Computed values

Calculations on Ta interstitial migration in alpha-germanium (path: the lowest for long-range travel, charge +2) with GGA-PBEsol yield a migration barrier of 1.34 eV.
With HSE06 on r²SCAN geometries, we obtain for Ni migration by the interstitial mechanism in HfN [Fm-3m] (remark: not checked against measurements; a hybrid on so coarse a k-mesh is unreliable in a metal) a migration barrier (in all three dimensions) of 0.84 eV.
With r²SCAN, we obtain for Ru on Al's site paired with one Al vacancy in Ru2Al3 [I4/mmm] (remark: this method missed its lab check on diffusion in compounds; its lowest form is Ru vacancy plus 2 × Ru on Al's site; uses lower magnetic states in which it wasn't relaxed) a migration barrier (in the basal plane) of 1.20 eV, an activation energy of diffusion, formation plus migration (in the basal plane, stoichiometric crystal at 300 °C) of 4.94 eV, a migration barrier counted from the lowest metastable state on its path (in the basal plane) of 0.96 eV and a saddle-point energy relative to the unreconstructed defect (in the basal plane) of 0.96 eV.
Calculations on diffusion of the interstitial H along the (011) twin boundary in MnP-type NiSi with GGA-PBEsol (remark: not checked against measurements) yield a migration barrier (along [100]) of 0.54 eV, a migration barrier (along [01-1]) of 0.54 eV, a migration barrier in the easiest direction minus the bulk's of 0.21 eV and a migration barrier in the easiest direction minus the bulk's, plus the segregation energy of 0.09 eV.
With r²SCAN, we obtain for Co-vacancy-assisted migration of Co-site In in fluorite-type cobalt disilicide (path: the lowest for long-range travel) (remark: not checked against measurements) a migration barrier of 3.20 eV, a migration volume (positive if pressure raises the barrier) of 5.6 Å³, a slope of the migration barrier with tensile biaxial strain in the (001) plane (minimum over orientations) of -100 meV/%, a slope of the migration barrier with tensile biaxial strain in the (001) plane (maximum over orientations) of 16 meV/%, a slope of the migration barrier with tensile strain under uniaxial stress along [100] (minimum over orientations) of -61 meV/% and a slope of the migration barrier with tensile strain under uniaxial stress along [100] (maximum over orientations) of 11 meV/%.
Calculations on vacancy-assisted Co migration in VN (vanadium nitride) [P-6m2] (on the N sublattice, in a pair with one N vacancy) with HSE06 on r²SCAN geometries (remark: not checked against measurements; an upper bound; a lower path may be missing; a hybrid on so coarse a k-mesh is unreliable in a metal; activation energies built on it missed their lab check) yield a migration barrier (within the (001) plane) of 3.65 eV.
Calculations on Mg interstitial migration in monoclinic gallium oxide (path: the lowest for long-range travel along one line, charge +2) with HSE (remark: not checked against measurements) yield a migration barrier of 0.63 eV.
With DD-PBE0, we obtain for diffusion of the Ge interstitial or interstitialcy along the Σ7 (321)[-111] symmetric tilt grain boundary in diamond-cubic Si (in the 0 charge state) (remark: not checked against measurements) a migration barrier (along [-111]) of 1.82 eV, a migration barrier (along [1-45]) of 1.82 eV, a migration barrier in the easiest direction minus the bulk's of 1.27 eV and a migration barrier in the easiest direction minus the bulk's, plus the segregation energy of -1.20 eV.
With GGA-PBEsol, we obtain for diffusion of the pair of substitutional S and a vacancy on Al sites along the Σ5 (310)[001] symmetric tilt grain boundary in L12 Al3Sc (remark: not checked against measurements) a migration barrier (along [001]) of 1.38 eV, a migration barrier (along [1-30]) of 2.24 eV, a migration barrier in the easiest direction minus the bulk's of 0.03 eV and a migration barrier in the easiest direction minus the bulk's, plus the segregation energy of -2.31 eV.
With r²SCAN, we obtain for In-vacancy-assisted migration of In-site Ga in ZB indium phosphide (path: the lowest for long-range travel, charge -3) a migration barrier of 2.26 eV.
Calculations on N migration by the interstitial mechanism in rutile GeO2 [P42/mnm] (path: the lowest for long-range travel, charge +1) with r²SCAN (remark: not checked against measurements) yield a migration barrier of 0.86 eV, a migration volume (positive if pressure raises the barrier) of -0.3 Å³, a slope of the migration barrier with tensile biaxial strain in the (001) plane of -52 meV/%, a slope of the migration barrier with tensile strain under uniaxial stress along [100] (minimum over orientations) of -54 meV/% and a slope of the migration barrier with tensile strain under uniaxial stress along [100] (maximum over orientations) of 27 meV/%.
Calculations on vacancy-assisted Ni migration in TiAl3 (titanium trialuminide) [I4/mmm] (on the Al sublattice, in a pair with one Al vacancy) with r²SCAN (remark: not checked against measurements; activation energies built on it missed their lab check) yield a migration barrier (within the (001) plane) of 1.44 eV, a upper bound on the migration barrier (in all three dimensions) of 1.72 eV and a top of the highest hop in which the guest moves (above the lowest guest-vacancy pair) of 1.44 eV.
Calculations on the Os adatom on Al-terminated CsCl-type OsAl(111) (ideal cut, lowest-energy termination) with RPBE (remark: the same calculation in r2SCAN missed its lab check on pure metals' adatoms; this ideal face wouldn't be stable in equilibrium; uses lower magnetic states in which it wasn't relaxed) yield a migration barrier of 1.57 eV.
Calculations on Zn interstitial migration in Ti5Si3 (pentatitanium trisilicide) [P6_3/mcm] with r²SCAN (remark: not checked against measurements) yield a migration barrier (along [001]) of 0.99 eV, a upper bound on the migration barrier (in all three dimensions) of 3.85 eV and a solution energy at the highest saddle (against bulk Zn) of 2.29 eV.
Calculations on Ru migration by the vacancy mechanism in Ir [Fm-3m] (on Ir's site, paired with a vacancy of Ir) with RPBE on r²SCAN geometries (remark: not checked against measurements) yield a migration barrier (in all three dimensions) of 2.58 eV, a top of the highest hop in which the guest moves (above the lowest guest-vacancy pair) of 2.58 eV and a solute-vacancy binding energy (positive if they attract) of -0.03 eV.
With GGA-PBEsol, we obtain for Ti-vacancy-assisted migration of Ti-site Ta in rock-salt titanium nitride (path: the lowest for long-range travel) (remark: not checked against measurements) a migration barrier of 5.04 eV, a migration volume (positive if pressure raises the barrier) of 6.3 Å³, a slope of the migration barrier with tensile biaxial strain in the (001) plane (minimum over orientations) of -379 meV/%, a slope of the migration barrier with tensile biaxial strain in the (001) plane (maximum over orientations) of -93 meV/%, a slope of the migration barrier with tensile strain under uniaxial stress along [100] (minimum over orientations) of -158 meV/% and a slope of the migration barrier with tensile strain under uniaxial stress along [100] (maximum over orientations) of 80 meV/%.